Computed values

Compound; System; Theory; Remark; Result
CHCHCHCH on N/Ti-terminated TiN(100); -; RPBE//rev-vdW-DF2; the same calculation in rev-vdW-DF2 missed its lab check; formation energy (against CH4(g) and H2(g)) 6.64 eV
CHCHCHC on N/Rh(111) at an N precoverage of 4.0 atoms/nm²; lateral cell area: 1.01 nm²; RPBE//rev-vdW-DF2; "the same calculation in rev-vdW-DF2 missed its lab check on clean surfaces; the layer rearranges into a higher form than its reference, and a lower one may exist"; "formation energy (against CH4(g) and H2(g)) 5.83 eV; change in adsorption energy from the clean surface (positive if weaker) 0.57 eV"
Cl_O in a-InGaZnO4; Fermi energy at the conduction band edge, ½Cl2 and ½O2 reference states, O site formerly bound to Ga (1.82 Å), Zn (2.01 Å), In (2.11 Å); DD-PBE0; "a learned potential made the glass; not checked against measurements; one site in one model; the ion has left its site, so it's more like an interstitial near a neutral vacancy"; formation energy (charge -1) 2.51 eV
CH3C(CH)NCH surface species on a CoSi2(111) slab with silicon termination; -; optB88-vdW//rev-vdW-DF2; the same calculation in rev-vdW-DF2 missed its lab check; formation energy (against CH4(g), NH3(g) and H2(g)) 4.37 eV
water interstitial (H2O or 2 OH) in amorphous In-Ga-Zn oxide of atomic ratio In:Ga:Zn = 2:1:3; at a site beside a void where it rests at charge 0 as two hydroxyls, with O bonded to Zn at 2.08 Å, In at 2.20 Å, In at 2.30 Å, and O bonded to Zn at 2.00 Å, Zn at 2.01 Å, Zn at 2.31 Å, Fermi level at the conduction band minimum, against water vapour; HSE06 (relaxed in HSE06); "a learned potential made the glass; not checked against measurements, and a related check on crystals missed; without dispersion; one site in one model; includes a lasting rearrangement of the glass"; formation energy (charge 0) -0.85 eV
cyclo[CH(Si)CHCHCHCH] adsorbed on the Si-terminated (112) surface of tetragonal WSi2; -; rev-vdW-DF2; "this method missed its lab check; some starts fell apart, so it may be short-lived"; formation energy (against SiH4(g), CH4(g) and H2(g)) 4.82 eV
CHCC adsorbed on Mo(321); -; optB88-vdW//rev-vdW-DF2; the same calculation in rev-vdW-DF2 missed its lab check; formation energy (against CH4(g) and H2(g)) 2.38 eV
near-interface V_O, amorphous HfO2 on 1L WS2; site with bonds to 2 Hf in the amorphous HfO2 layer, 1.1 Å from interface 1, E_F at the top of the monolayer WS2 valence band, with respect to O2 molecules; HSE06+D3(BJ); "one site in one model; not checked against measurements"; formation energy (charge +1) 3.51 eV
HCOO/Ru(10-15); -; rev-vdW-DF2; this method missed its lab check; formation energy (against H2O(g), CH4(g) and H2(g)) 0.05 eV
Ta((CH3)3CN)(N(CH3)2)2 adsorbed on Al-terminated Al3Ta(110); -; r2SCAN+rVV10//rev-vdW-DF2; the same calculation in rev-vdW-DF2 missed its lab check; formation energy (against Ta(s), CH4(g), NH3(g) and H2(g)) 4.61 eV
interstitial C atom close to the interface between SiO2 and 4H-SiC(11-20); 2.2 Å into the amorphous SiO2 from interface 1, bonded to 1 O + 1 Si at charge +2, bonded to 1 O + 2 Si at charge -2, Fermi level at the VBM of 4H-SiC, against graphite; HISS; "one site in one model; includes a wider rearrangement of the stack; not checked against measurements"; "formation energy (charge +1) 3.74 eV; formation energy (charge 0) 4.28 eV; formation energy (charge -1) 8.18 eV"
water interstitial (H2O or 2 OH) in amorphous In-Ga-Zn oxide of atomic ratio In:Ga:Zn = 5:1:3; mean over sites beside voids, Fermi level at the conduction band minimum, against water vapour; DD-PBE0; "a learned potential made the glass; not checked against measurements, and a related check on crystals missed; without dispersion"; "formation energy (charge 0, as two hydroxyls) -1.06 eV; formation energy (charge 0, as a whole molecule) -0.15 eV"